Simulation summary

Task: estimate the DFT-HSE06 result for MnCa2O4 (space group I41/acd).
Answer: calculated least direct gap 2.72 eV

Q: What does DFT-HSE06 give for C4H14Br4N2Pb (space group P-1)?
A: The calculated least direct gap is 3.25 eV, the calculated band gap with spin-orbit coupling is 2.43 eV and the calculated least direct gap with spin-orbit coupling is 2.43 eV.

Task: estimate the DFT-HSE06 result for ordered BaTe0.5Se0.5 (space group R3m).
Answer: calculated least direct gap 2.97 eV, calculated band gap with spin-orbit coupling 2.51 eV and calculated least direct gap with spin-orbit coupling 2.81 eV

Task: estimate the r2SCAN+U result for Li2CoP4O12 (space group C2/c).
Answer: calculated least direct gap 3.95 eV

Q: What does DFT-HSE06 give for LiZn(CO3)(OH) (space group Pmn21)?
A: The calculated least direct gap is 5.93 eV and the calculated band gap with spin-orbit coupling is 5.93 eV.

Q: What does DFT-HSE06 give for OsLiNaCl6 (space group P-31c)?
A: The calculated least direct gap is 1.56 eV.

Task: estimate the DFT-HSE06 result for V2CuO6 (space group C2/c).
Answer: calculated least direct gap 3.71 eV

Task: estimate the DFT-HSE06 result for GaCu2F6 (space group Pnnm).
Answer: calculated least direct gap 0.51 eV